{"compound": "Au5In", "space_group": "C2/m", "method": "PBEsol", "mean Au-site bond distance (CN = 12) [angstrom]": 2.921}